V₃P₂S [P6₃/mmc, No. 194]
functional: r²SCAN
root-mean-square Fermi velocity: 3.18 10⁵ m/s
plasma frequency along a: 2.59 eV
plasma frequency along b: 2.59 eV
plasma frequency along c: 2.58 eV